Computed values

Formula & Space group & Case & Functional & Remark & Result \\
\hline
rutile TiO2 with 2 Sc for Ti and 1 Mo for Ti in 16 formula units & - & lowest arrangement found, stress-free, space group Fmm2, the ideal rutile cell's axes a ≤ b, single domain at 0 K and fixed strain & DFT (LDA) & the same calculation in r2SCAN+rVV10 missed its lab check; the rutile cell can't hold a distortion that may lower it; functionals give different space groups; the cell is polar, so this may be a frozen ferroelectric's response; undoped rutile TiO2 comes out much too soft & dielectric constant along c between fields of ±1 MV/cm 237; change in c-axis polarization from 0 to 1 MV/cm 20.90 μC cm⁻²; dielectric energy density at an applied field of 1 MV/cm in the c direction 8.10 J/cm³ \\
Au(111) surface carrying 4.6 adsorbed fluorine atoms per nm², with no termination before adsorption & - & reaction HF(g) → F(surface) + 1/2 H2(g), 0.87 nm² supercell & r2SCAN+rVV10 & this method missed its lab check & average ΔE of reaction over the coverage range from zero to the present coverage 0.86 eV \\
Pt on Ti's site in amorphous Ru50Ti50 & - & mean over sites & DFT-r2SCAN & not checked against measurements; a learned potential made the glass; only 1 site gave a value & substitutional defect formation energy (bulk Pt and bulk Ti reservoirs) -0.05 eV \\
Ru2Al3 & I4/mmm & randomly distributed substitutional Ru on Al sites, defect concentration 5% on the Al sublattice, 3.0 per 100 sites overall, FM starting configuration, frozen lattice, orientationally averaged & r2SCAN + Kubo-Greenwood on PBEsol geometries & over 15% unsure, as the sampled cells differ; some moments ended antiparallel, which may not be the lowest order; this functional tends to overestimate metals' moments; relaxed without spin & spin-resolved residual resistivity for spin aligned with the starting magnetization 210 μΩ cm; spin-resolved residual resistivity for spin opposite to the starting magnetization 250 μΩ cm \\